{"compound": "Cu overlayer formed on −2%-strained Pd(100) at T = 550 K and F = 6.2 ML s⁻¹", "method": "PBE hop and exchange barriers with kinetic Monte Carlo", "atoms swapped into the seed [%]": 3.40}
{"compound": "Pd deposited on Pd(100) at 390 K at a rate of 0.3 ML/s", "method": "PBE hop and exchange barriers with kinetic Monte Carlo", "atoms swapped into the seed [%]": 0.0}
{"compound": "Rh deposited on Rh(100) at 640 K at a rate of 3 ML/s", "method": "PBE hop and exchange barriers with kinetic Monte Carlo", "atoms swapped into the seed [%]": 0.0}
{"compound": "Al on Al(100) at −2% strain, at 540 K and 100 ML/s", "method": "PBE hop and exchange barriers with kinetic Monte Carlo", "atoms swapped into the seed [%]": 0.0}